monoclinic NaBC6H3F5 (P2_1, #4), (001) slab, top layer F, then F and C, from the bulk band edges
functional: HSE06
ionization potential: 7.47 eV

BeCdGe2As4 (I-4), (001) surface, ending in half a plane of As over BeGe, from the bulk band edges
functional: HSE06
ionization potential: 5.46 eV

monoclinic Cs3NaPt2(CN)8·3H2O (C2/c, #15), (010) slab, top layer Cs (out of CsH2), then Pt2C8N6, 2 N, 2 H (out of CsH2) and 4 H, from the bulk band edges
functional: HSE06
ionization potential: 6.45 eV

ilmenite-type NiMnO3 (R-3, #148), (0001) slab, top layer Ni, then 3 O, from the bulk band edges
functional: r²SCAN+U
ionization potential: 5.74 eV

rhombohedral cadmium carbodiimide (R-3m, #166), (11-20) slab, top layer CdCN2, then CdCN2, from the bulk band edges
functional: HSE06
ionization potential: 5.53 eV

anti-Ruddlesden–Popper Ba4As2O (I4/mmm, #139), (001) slab, top layer Ba, then As, from the bulk band edges
functional: HSE06
ionization potential: 3.39 eV

orthorhombic Rb2CuBr3 (Pnma, #62), (100) slab, top layer Rb, then Br and Br, from the bulk band edges
functional: r²SCAN+rVV10
ionization potential: 3.64 eV

Y2CdS4 thiospinel, (110) slab, top layer a half layer of Y, then S, from the bulk band edges
functional: r²SCAN+rVV10
ionization potential: 5.58 eV

orthorhombic ordered Hg0.5Zn0.5Se (Pna2_1, #33), (100) slab, top layer HgZnSe2, then HgZnSe2, from the bulk band edges
functional: HSE06
ionization potential: 6.03 eV

orthorhombic LiSiB6 (Cmce, #64), (001) slab, top layer LiB2, then B, from the bulk band edges
functional: HSE06
ionization potential: 5.74 eV

C5A3 (C5A3), (010) slab, top layer 2 O (out of CaO2), then a half layer of Al2O2, Ca (out of CaO2) and 2 O, from the bulk band edges
functional: HSE06
ionization potential: 7.40 eV

rhombohedral Cr2S3 (R-3), (11-26) surface, ending in 3 S over Cr, from the bulk band edges
functional: r2SCAN
ionization potential: 5.93 eV

AgGaSeS (Cc), (110) surface, ending in Ag over Se, from the bulk band edges
functional: r2SCAN
ionization potential: 5.45 eV

monoclinic Cu2SiSe3 (Cc, #9), (13-3) slab, top layer Cu2SiSe3, then Cu2SiSe3, from the bulk band edges
functional: HSE06
ionization potential: 5.85 eV

monoclinic K3FeO3 (C2/m, #12), (110) slab, top layer O, then K, from the bulk band edges
functional: r²SCAN+U
ionization potential: 3.19 eV

triclinic Ba2BiIrO6 (P-1, #2), (110) slab, top layer O, then 2 Ba, from the bulk band edges
functional: HSE06
ionization potential: 2.87 eV

LiYW2O8 (P2/c), (100) surface, ending in half a plane of Li over O, from the bulk band edges
functional: r2SCAN
ionization potential: 7.57 eV

double perovskite Ca2CoTeO6, (010) slab, top layer O, then O, from the bulk band edges
functional: HSE06
ionization potential: 7.24 eV

triclinic Sr16Cu8O23 (P-1, #2), (1-10) slab, top layer Sr8O8, then Cu8O7, from the bulk band edges
functional: r2SCAN
ionization potential: 2.31 eV

cubic PtSnTe (P2_13, #198), (210) slab, top layer Te, then Pt, from the bulk band edges
functional: r2SCAN
ionization potential: 4.89 eV

LiTiO(PO4) (Pnma), (010) surface, ending in half a plane of Li over O, from the bulk band edges
functional: HSE06
ionization potential: 7.77 eV

trigonal ordered Mg0.5Zn0.5S (P3m1, #156), (10-12) slab, top layer a half layer of Mg, then S, from the bulk band edges
functional: r2SCAN
ionization potential: 6.85 eV

trigonal Mg2VO3 (P-3m1, #164), (10-10) slab, top layer MgO, then VO, from the bulk band edges
functional: HSE06
ionization potential: 4.51 eV

Ba3(PO4)2 (R-3m), (01-12) surface, ending in BaO over O, from the bulk band edges
functional: HSE06
ionization potential: 6.31 eV

trigonal Sr3Cr2MoO9 (P-3m1, #164), (10-10) slab, top layer a half layer of O, then SrCrO, 2 O and SrMoO, from the bulk band edges
functional: r²SCAN+U
ionization potential: 5.40 eV

Magnéli phase Ti8O15, (1-20) slab, top layer a half layer of O, then O, O, a half layer of O and 2 O, from the bulk band edges
functional: r²SCAN+U
ionization potential: 5.04 eV

triclinic ordered Ge0.4375Si0.5625 (P1, #1), (120) slab, top layer Ge3Si5, then Ge4Si4, from the bulk band edges
functional: r2SCAN
ionization potential: 4.91 eV

Ag3BiS3 (R3c), (11-20) surface, ending in Ag over AgS2, from the bulk band edges
functional: r2SCAN
ionization potential: 5.08 eV

monoclinic BaWS4 (P2_1/c, #14), (001) slab, top layer S, then S and S, from the bulk band edges
functional: r²SCAN+rVV10
ionization potential: 6.48 eV

trigonal ordered CdTe0.5Se0.5 (P3m1, #156), (10-12) slab, top layer a half layer of Cd, then Te, from the bulk band edges
functional: r²SCAN+rVV10
ionization potential: 5.54 eV

MgCrO4 (C2/m), (001) surface, ending in O over Cr, from the bulk band edges
functional: r2SCAN
ionization potential: 8.27 eV

AgZn2AlS4 (I-42m), (001) surface, ending in half a plane of Zn over 2 S, from the bulk band edges
functional: r2SCAN
ionization potential: 5.91 eV